We ran WC on NaAg3ZrSe4 (P-43m) and found that its me* is 0.25 m₀.
We ran HSE06+D3(BJ) on Pt2 S6 Sn1 (No. 12) and found that its me* is 0.53 m₀.
We ran LDA on BeGa2SiN4 (I-42m) and found that its me* is 0.40 m₀.
When Ag2 Si1 Sr1 Te4 (No. 23) is calculated with HSE06, the me* is 0.33 m₀.
When CaAl2S4 (Cccm) is calculated with r2SCAN, the me* is 0.79 m₀.
When Al2 K1 O4 Rb1 (No. 82) is calculated with LDA, the me* is 0.39 m₀.
We ran r2SCAN on Cs2AlBr5 (P4/mmm) and found that its me* is 0.53 m₀.
When SrCO3 (Imm2) is calculated with PBEsol, the me* is 0.60 m₀.